Computed values

Formula & Symmetry & Case & Theory & Remark & Result \\
\hline
gallium nitride & - & iron–magnesium defect pair (Fe$_{Ga}$–Mg$_{Ga}$), charge -1, spin 5/2, about Cs symmetry, nucleus: Fe with 4 N at 1.92 to 1.98 Å, part of the defect and with the most spin & DFT-HSE06 & transition-metal guests' couplings missed their lab check; the orbital term is left out, and may be large & isotropic ⁵⁷Fe hyperfine coupling a -15.3 MHz; axial ⁵⁷Fe hyperfine coupling b (A∥ = a + 2b) -0.14 MHz \\
Pt$_2$Al$_3$ & P$\bar{3}$m1 & isolated [10$\bar{1}$0] nanowire with a diameter of 0.75 nm, made, wire stoichiometry Al$_{12}$Pt$_8$, 20 atoms in the 1D unit cell & PBEsol on rescaled r2SCAN geometries & not checked against measurements; partly reconstructed from the ideal cut; a lower structure may have been missed & excess energy over the bulk crystal (0 K) 1.028 eV/atom; excess energy per nominal surface area (0 K) 1.93 J/m² \\
N_O point defect close to the interface of amorphous Al$_2$O$_3$ on amorphous InGaZnO$_4$ & - & 1.8 Å into the amorphous InGaZnO4 from interface 2, at a site bonded to 2 In + 2 Zn, Fermi level at the VBM of amorphous InGaZnO4, against N2 molecules and O2 molecules & HISS & one site in one model; includes a wider rearrangement of the stack; not converged with the cell's size; an unsure charge correction; not checked against measurements & formation energy (charge +5) -8.38 eV; formation energy (charge +4) -6.20 eV; formation energy (charge +3) -2.88 eV \\
0.25 ML O(fcc)/Ir(111)-(2×2) & - & Cl atom (bonded to W, and to Ir of the surface; Cl-W 2.82 Å, Cl-surface Ir 2.34 Å) of intact adsorbed WOCl4, surface coverage 0.98 nm⁻² & RPBE ΔSCF on r2SCAN+rVV10 geometries & not checked against measurements; partly dissociated, with a bond stretched by over 18%; at best metastable, as a reacted form is lower; a bond of the surface opens & core-level Cl 2p3/2 binding-energy shift (relative to Cl bonded to W in gaseous WOCl4, after adding the adsorbate-free surface's work function) -2.92 eV \\
gallium phosphide & - & chromium-for-gallium substitution (Cr$_{Ga}$), lowest-energy structure taken separately for each charge & DFT-HSE06 & not checked against measurements & transition level above the valence band top at a hydrostatic volume change of -1.5% (+1/0) 0.281 eV; transition level above the valence band top at a hydrostatic volume change of +1.5% (+1/0) 0.274 eV; transition level above the valence band top at -2% biaxial strain in the (001) plane in the most favourable orientation (+1/0) 0.102 eV; transition level above the valence band top at +2% biaxial strain in the (001) plane in the most favourable orientation (+1/0) 0.067 eV; transition level above the valence band top at -1% strain under uniaxial stress along [110] in the most favourable orientation (+1/0) 0.202 eV; transition level above the valence band top at +1% strain under uniaxial stress along [110] in the most favourable orientation (+1/0) 0.190 eV \\
reaction 31/5 Ti5Si3(s) + Si3H8(g) → 27/5 Ti5Si4(s) + 4 TiH2(s) & - & - & optB88-vdW//rev-vdW-DF2 & not checked against measurements & electronic reaction energy -7.31 eV; reaction free energy with each gas at 1 bar (200 °C) -5.55 eV; reaction free energy with each gas at 1 bar (300 °C) -5.21 eV; reaction free energy with each gas at 1 bar (400 °C) -4.86 eV \\
ZrSSe (S-Zr-Se from the bottom) on ZrSe$_2$ bilayer midway between AbC AbC and AbC BcA stacking & - & stacking listed bottom to top, anions in uppercase, layers strained to a common in-plane lattice constant & optB86b-vdW & not checked against measurements & electrostatic potential step (vacuum above minus below) -59.5 mV \\
CoCl$_2$* dissociation to CoCl* and Cl* on the Al/Co-terminated CoAl(110) surface at a preadsorbed CH$_3$ coverage of 6.6 nm⁻² & - & A = 0.91 nm² & harmonic transition-state theory on rev-vdW-DF2 & this method missed its lab check on clean surfaces' barriers & log10 of the backward rate constant in s⁻¹ (300 °C, per site at unit coverages) 6.3; log10 of the reaction probability per collision from the gas (300 °C, if the layer doesn't block it) 0.0 \\
Nb-substituted ZnO (P63mc, Zn-site dopant fraction 1.39%, dopant density 5.9×10²⁰ cm⁻³) & - & periodic charge-neutral dopants, lattice of the undoped crystal from r2SCAN, site point group m, no spin-orbit coupling & TASK on r2SCAN geometries & not checked against measurements; another form is close in energy, and other methods may prefer it & mean energy of the third-lowest majority-spin Nb d level in the conduction band (above the valence band edge) 4.97 eV; bottom of the third-lowest majority-spin Nb d level in the conduction band (above the valence band edge) 4.68 eV; top of the third-lowest majority-spin Nb d level in the conduction band (above the valence band edge) 5.18 eV; filling of the third-lowest majority-spin Nb d level in the conduction band 0.0 %; share on Nb of the third-lowest majority-spin Nb d level in the conduction band 51 % \\
otherwise H-covered diamond(110) & - & reaction C2H2(g) → C2H2* (addition to dangling bonds; one C atom bonds to the bare site) at a bare C atom, an adjacent carbon terminated by hydrogen, lateral cell area 1.07 nm² & HSE06-D3(BJ)//r2SCAN+rVV10 & its k-points omit Γ, so the gap may be too wide & calculated gap of the thin slab with its surface states (before the step) 3.05 eV; highest occupied level of the slab (before the step, relative to vacuum) -4.00 eV; lowest unoccupied level of the slab (before the step, relative to vacuum) -0.96 eV; calculated gap of the thin slab with its surface states (at the transition state) 2.25 eV; calculated gap of the thin slab with its surface states (with the products adsorbed) 2.64 eV \\
amorphous Ga-Zn oxide (Ga:Zn = 1:2) & - & Zn atom (bonded to 4 O; 2.71 Å from the defect) at an O vacancy holding one H (charge -1; as H on metal; the missing O was bonded to 2 Ga and 1 Zn; nearest metals Zn at 1.8 Å, Ga at 1.9 Å, Ga at 2.1 Å, Zn at 2.7 Å and Ga at 3.4 Å) & DFT-r2SCAN & such values missed their lab check; a learned potential made the glass; metals trap two of the electrons, and in HSE06 such forms are almost never as stable as charge +1 & quadrupole coupling C_Q of ⁶⁷Zn -17.4 MHz; field-gradient asymmetry η 0.87 \\
amorphous In-Zn oxide (In:Zn = 1:5) & - & O atom (bonded to 4 Zn; 2.73 Å from the defect) at an O vacancy holding two H (charge 0; as two H on metals; the missing O was bonded to 4 Zn; nearest metals Zn at 1.7 Å, Zn at 2.0 Å, Zn at 2.1 Å, Zn at 2.6 Å and In at 3.1 Å) & LAK on r2SCAN geometries & such values missed their lab check; a learned potential made the glass & quadrupole coupling C_Q of ¹⁷O 4.19 MHz \\
F-43m ZnTe host with phosphorus incorporated at 3.12% of the tellurium lattice positions (5.6×10²⁰ cm⁻³) & - & regular array of uncharged dopant atoms, r2SCAN+rVV10-optimized cell of the undoped host, spin-orbit effects omitted & TASK on r2SCAN geometries & the same calculation in HSE06 missed its lab check & calculated change in the band gap (undoped host with as many holes in jellium) 0.012 eV; rise of the absorption edge (undoped host with as many holes in jellium) 0.293 eV; optical effective mass (undoped host with as many holes in jellium) 0.520 m_e; unscreened plasma energy (undoped host with as many holes in jellium) 1.21 eV \\
InGaZnO4 & P2/m & Ga on Zn's site next to a vacancy of In, with its cations ordered, on the In site with 6 O neighbours at a mean 2.19 Å, net spin 2 μB at charge +2 and 1 μB at charge +1 & DFT-r2SCAN & the same atoms are lower as another defect; one charge would lose its carrier to a band; such energies were too low in their lab check & vertical emission energy if radiative (electron capture at charge +2) 1.35 eV; vertical photoionization energy (hole release from charge +2) 0.44 eV \\
tetragonal W$_2$N of β-Mo$_2$N type, bare (001) surface & - & ordered monolayer of the thiol C12H26S (R-SH → RS* + ½ H2, R = dodecyl), Γ = 5.46 molecules nm⁻², 1/cell & rev-vdW-DF2 & this kind of calculation missed its lab check; such changes were mostly too negative & change in work function on coating -0.89 eV \\
NH$_2$/H-terminated AlN(10$\bar{1}$0) (one NH$_2$ on each surface Al, one H on each surface N) & - & band of the N-H stretch of NH bonded to Al and Hf (one mode per cell) at the reacting site after the step N-H* + N-Hf(NH2)3* → (N)2Hf(NH2)2* + NH3 (earlier: HfCl4 binds at N-H and loses Cl as HCl, then NH3 replaces the grafted group's Cl with NH2, releasing HCl (three times)), simulation cell of 0.9 nm² & DFT-PBEsol & the product may have lower forms & mean length of the stretching bonds 1.022 Å \\